Bi solute at the Σ7(321)[-111] STGB of fcc Al, solute replacing Al at 1.8 Å from the GB plane, coverage of 1 atom per 1.19 nm² by r²SCAN (remark: this method missed its lab check; the solute relaxes over 1 Å off that site) -> segregation energy from a substitutional site in bulk Al (negative if bound) -0.99 eV